Computed values

Q: What does PBEsol give for a neutral S antisite on the Te site (S_{Te}) in HgCd₂S₂Te (space group Imm2) (pure-element reservoirs, 30-atom supercell)?
A: The energy of formation is -0.31 eV.

Q: What does r²SCAN give for a neutral Ni vacancy (next to 4 Fe and 8 Ni) in MnFeNi6 (space group P4/mmm) (32-atom cell, from the pure elements) (remark: doubtful: it includes the strain energy of another functional's geometry)?
A: The energy of formation is 1.83 eV.

Q: What does HSE06 give for a neutral La vacancy in SrLa2RuO6 (space group R-3) (30-atom cell, from the pure elements)?
A: The energy of formation is 7.72 eV.

Task: estimate the r²SCAN result for a neutral vacancy on the Rh sublattice (V_{Rh}) (4-fold site) in scandium rhodium aluminum boride Sc₂Rh₅AlB₂ (space group P4/mbm) (pure-element reservoirs, 40-atom supercell).
Answer: energy of formation 2.77 eV

Q: What does vdW-DF-cx give for a neutral vacancy on the Se sublattice (V_{Se}) (site 7 of 7) in W₂Ta₂SSe₇ (space group Pm) (pure-element reservoirs, 24-atom supercell) (remark: doubtful: it includes the strain energy of another functional's geometry)?
A: The energy of formation is 3.51 eV.

Task: estimate the SevenNet-l3i5 (machine-learned potential) result for a neutral Sc interstitial in AcScTeO6 (space group P312) (27-atom cell, from the pure elements).
Answer: energy of formation -3.14 eV

Q: What does MACE-MPA-0 (machine-learned potential) give for a neutral vacancy on the Zr sublattice (V_{Zr}) in Zr-Co compound ZrCo₅ (space group F4̄3m) (24-atom supercell, Co-rich conditions)?
A: The energy of formation is 3.76 eV.

Task: estimate the HSE06 result for a neutral vacancy on the Na sublattice (V_{Na}) in sodium thallium oxide NaTlO₂ (space group P6₃/mmc) (pure-element reservoirs, 32-atom supercell) (remark: doubtful: it includes the strain energy of another functional's geometry).
Answer: energy of formation 4.48 eV

Q: What does optB88-vdW give for a neutral Bi antisite on the La site (Bi_{La}) in BiNiLaBaO₆ (space group Cm) (pure-element reservoirs, 40-atom supercell) (remark: doubtful: it includes the strain energy of another functional's geometry)?
A: The energy of formation is 6.36 eV.

Q: What does HSE06 give for neutral interstitial O (Oᵢ) in Cu₃Ba₄O₆Se (space group Im3̄m) (pure-element reservoirs, 28-atom supercell) (remark: doubtful: it includes the strain energy of another functional's geometry)?
A: The energy of formation is -0.46 eV.

Task: estimate the r²SCAN result for a neutral C interstitial in PtCu3Zn4 (space group Pmma) (32-atom cell, from the pure elements).
Answer: energy of formation 2.98 eV

Q: What does PBEsol give for a neutral vacancy on the Ge sublattice (V_{Ge}) (next to 2 Ge and 2 Sn) in ordered Sn₀.₂₅Ge₀.₇₅ (space group Cmcm) (32-atom supercell, Ge-rich conditions)?
A: The energy of formation is 1.57 eV.

Q: What does r²SCAN give for a neutral vacancy on the In sublattice (V_{In}) (4-fold site) in Sr-In-Ga compound Sr₃In₇Ga₄ (space group P1̄) (pure-element reservoirs, 28-atom supercell)?
A: The energy of formation is 0.56 eV.

Task: estimate the PBEsol result for neutral interstitial vanadium in calcium vanadium nitride Ca₂VN₃ (space group Cmc2₁) (pure-element reservoirs, 36-atom supercell).
Answer: energy of formation 2.87 eV

Q: What does PET-OMAD-S (machine-learned potential) give for neutral interstitial Cu (Cuᵢ) in Ca-Cu-Zn compound CaCu₂Zn₂ (space group I4/mmm) (pure-element reservoirs, 25-atom supercell)?
A: The energy of formation is 0.80 eV.

Task: estimate the PBEsol result for a neutral Rh-on-V antisite in ZrVRh6 (space group P4/mmm) (32-atom cell, from the pure elements).
Answer: energy of formation 2.16 eV

Task: estimate the PET-OMat-S (machine-learned potential) result for a neutral In antisite on the Al site (In_{Al}) (site 4 of 4) in Al₄In₂PSb₅ (space group P1) (pure-element reservoirs, 24-atom supercell).
Answer: energy of formation 0.27 eV

Task: estimate the PBEsol result for a neutral vacancy on the C sublattice (V_{C}) in titanium aluminum carbide Ti₂AlC (space group R3̄m) (pure-element reservoirs, 28-atom supercell).
Answer: energy of formation 3.15 eV

Task: estimate the MACE-MPA-0 (machine-learned potential) result for a neutral Ru antisite on the Al site (Ru_{Al}) in Ru-Cu-Al compound RuCuAl₄ (space group P4/mmm) (pure-element reservoirs, 24-atom supercell).
Answer: energy of formation 1.44 eV

Task: estimate the r²SCAN result for a neutral Sn antisite on the Au site (Sn_{Au}) in Ag-Au-Sn compound Ag₂AuSn (space group P4/mmm) (pure-element reservoirs, 32-atom supercell).
Answer: energy of formation 0.79 eV

Q: What does BEEF-vdW give for a neutral vacancy on the S sublattice (V_{S}) (next to 5 Ba and 1 Sn) in barium tin sulfide Ba₃SnS₄ (space group Pmm2) (pure-element reservoirs, 32-atom supercell) (remark: doubtful: it includes the strain energy of another functional's geometry)?
A: The energy of formation is 3.97 eV.

Q: What does HSE06 give for a neutral W vacancy (site 2 of 2) in Hf2ZrW3C6 (space group C2/m) (24-atom cell, from the pure elements) (remark: doubtful: it includes the strain energy of another functional's geometry)?
A: The energy of formation is 4.10 eV.

Task: estimate the MS-PBEl result for a neutral vacancy on the Ti sublattice (v_{Ti}) (site 2 of 2) in zirconium titanium vanadium nitride ZrTi₂VN₄ (space group F222) (pure-element reservoirs, 32-atom supercell) (remark: doubtful: it includes the strain energy of another functional's geometry).
Answer: energy of formation 2.61 eV

Q: What does r²SCAN give for a neutral Ti vacancy (site 3 of 4) in ZrNbTi6Si8 (space group P2/m) (32-atom cell, from the pure elements)?
A: The energy of formation is 1.72 eV.

Task: estimate the MACE-MPA-0 (machine-learned potential) result for a neutral vacancy on the Sr sublattice (V_{Sr}) (site 1 of 2) in strontium hafnium niobium oxide Sr₃HfNb₂O₉ (space group P4/mmm) (pure-element reservoirs, 30-atom supercell).
Answer: energy of formation 1.99 eV

Q: What does PET-MAD-S 1.6 (machine-learned potential) give for a neutral vacancy on the Ta sublattice (V_{Ta}) (next to 3 Hf, 4 Si and 8 Ta) in hafnium tantalum silicide HfTa₃Si₂ (space group Fmm2) (pure-element reservoirs, 36-atom supercell)?
A: The energy of formation is 2.57 eV.

Task: estimate the r²SCAN result for a neutral vacancy on the La sublattice (V_{La}) (14-fold site) in La-Al-Sn compound La₅Al₂Sn (space group I4/mcm) (pure-element reservoirs, 32-atom supercell).
Answer: energy of formation 1.85 eV

Task: estimate the SevenNet-0 (machine-learned potential) result for a neutral vacancy on the Se sublattice (V_{Se}) in UOSe (space group P4/nmm) (pure-element reservoirs, 24-atom supercell).
Answer: energy of formation 2.31 eV

Task: estimate the r2SCAN+D4 result for a neutral vacancy on the Zn sublattice (V_{Zn}) (site 4 of 6) in Zn₃SSe₂ (space group P3m1) (pure-element reservoirs, 36-atom supercell).
Answer: energy of formation 4.32 eV

Task: estimate the r2SCAN+SOC result for a neutral Sn antisite on the Nb site (Sn_{Nb}) (14-fold site) in Nb-Fe-Sn compound Nb₆FeSn₂ (space group P31m) (pure-element reservoirs, 27-atom supercell) (remark: doubtful: it includes the strain energy of another functional's geometry).
Answer: energy of formation 0.57 eV

Task: estimate the r2SCAN+SOC result for a neutral In antisite on the Au site (In_{Au}) (12-fold site) in Au-Cu-In compound Au₈CuIn₂ (space group Immm) (pure-element reservoirs, 33-atom supercell) (remark: doubtful: it includes the strain energy of another functional's geometry).
Answer: energy of formation -0.20 eV

Task: estimate the PBEsol result for a neutral vacancy on the Au sublattice (V_{Au}) (next to 6 Au and 8 Zn) in Ni-Au-Zn compound NiAu₄Zn₃ (space group P4/mmm) (pure-element reservoirs, 32-atom supercell).
Answer: energy of formation 0.69 eV